Calculated properties

A Zn atom (bonded to 4 O; 2.82 Å from the defect) at interstitial H (charge +1; as a hydroxyl; nearest metals Ga at 2.4 Å, Zn at 2.4 Å, Zn at 2.5 Å, Zn at 2.8 Å and Ga at 2.9 Å) in amorphous InGaZnO$_4$ was studied in HSE06 on r2SCAN geometries (remark: such values missed their lab check; a learned potential made the glass), where its zinc-67 quadrupolar coupling C_Q equals 23.9 MHz.